Computed values

| compound | symmetry | method | net spin moment [μB/atom] |
|---|---|---|---|
| Hf2SrBaO6 | Fm-3m | r2SCAN | 0.00 |
| Ag4MnIr3S8O32 | P-1 | r²SCANh | 0.12 |
| Bi3CaO6 | C2/c | r²SCAN+rVV10 | 0.00 |
| VS2Cl2 | P-1 | r²SCAN+D4 | 0.00 |